Q: What does r²SCAN+rVV10 give for the etch step (*NH)SiF(CH3)2 + H2O(g) → *NH2 + SiF(CH3)2(OH)(g) (H2O breaking the last Si-N back bond) on α-cristobalite SiO2(101) surface with 4.9 single silanols/nm² (1.63 nm² supercell)?
A: The zero-point correction to the activation barrier (from the adsorbed state) is -0.11 eV, the zero-point correction to the transition-state energy (relative to the separated reactants) is 0.01 eV, the zero-point correction to the adsorption energy before reaction is 0.12 eV and the zero-point correction to the reaction energy (from the separated reactants to the separated products) is 0.05 eV.

Q: What does r²SCAN+rVV10 give for the etch step (*Ge)(*Si)(*SiCl)GeCl + Cl(g) → (*Si)(*SiCl)GeCl2 + *Ge• (Cl• breaking the Ge-Ge back bond) on Si0.5Ge0.5(100)-(2×1), with one Cl on each dimer atom (at a site where one Ge atom starts bonded to Cl at 2.16, Si at 2.41, Si at 2.47, Ge at 2.44 Å, 1.22 nm² cell) (remark: a structure isn't fully relaxed; its electronic state is in doubt; one random arrangement of the alloy; other bonds change too; the saddle may be that of another motion)?
A: The zero-point correction to the activation barrier (from an intermediate) is -0.02 eV.

Task: estimate the r²SCAN+rVV10 result for the reaction GeH4(g) + H* → GeH3* + H2(g) (exchange with a surface group; the molecule's Ge atom gives one of its own H atoms to the leaving group, and takes the surface's) at a surface Ge atom on H-covered Ge(111) (1.25 nm² cell).
Answer: zero-point correction to the activation barrier (from the adsorbed state) -0.12 eV, zero-point correction to the transition-state energy (relative to the separated reactants) -0.10 eV, zero-point correction to the adsorption energy before reaction 0.02 eV and zero-point correction to the reaction energy (from the separated reactants to the separated products) -0.10 eV

Q: What does r²SCAN+rVV10 give for the reaction Si-H* + Ni(iPr-amd)2 → Si-Ni(iPr-amd)* + HiPr-amd (ligand exchange on a hydrogen-ended surface; iPr-amd = N,N'-diisopropylacetamidinato) on Si(100)-(2×1), with one H on each dimer atom (1.18 nm² cell) (remark: crowded by its periodic images)?
A: The zero-point correction to the activation barrier (from the adsorbed state) is -0.08 eV and the zero-point correction to the transition-state energy (relative to the separated reactants) is -0.06 eV.

Task: estimate the r²SCAN+rVV10 result for the etch step (*N)2Si(OH)2 + H2O(g) + H2O(g) → (*N)Si(OH)3 + *NH + H2O(g) (H2O breaking the Si-N back bond, with a second H2O as the proton's relay; once the site has reacted with 1 H2O) on a-Si3N4 surface at coverages of 4.3 nm⁻² for NH2 and 4.3 nm⁻² for NH (Si site with initial bond lengths Si-O 1.65, 1.66 Å and Si-N 1.74, 1.74 Å, breaking the 1.74 Å bond, 1.16 nm² cell) (remark: one patch of a glass that a learned potential made; one site of one small amorphous model; the surface is metastable, as it has a lower form).
Answer: zero-point correction to the activation barrier (from the adsorbed state) 0.00 eV, zero-point correction to the transition-state energy (relative to the separated reactants) 0.20 eV and zero-point correction to the co-adsorption energy of both molecules before reaction 0.21 eV

Task: estimate the r²SCAN+rVV10 result for the etch step (*NH)2(*O)Si(OH) + HF(g) → (*NH)2(*O)SiF + H2O(g) (HF replacing OH) on amorphous Si2N2O with NH2, OH and NH surface densities of 1.7, 3.4 and 3.4 nm⁻², respectively (Si site with initial bond lengths Si-O 1.62, 1.66 Å and Si-N 1.70, 1.73 Å, breaking the 1.62 Å bond, 1.18 nm² cell) (remark: one patch of a glass that a learned potential made; one site of one small amorphous model; the surface is metastable, as it has a lower form).
Answer: zero-point correction to the activation barrier (from the adsorbed state) 0.00 eV and zero-point correction to the adsorption energy before reaction 0.05 eV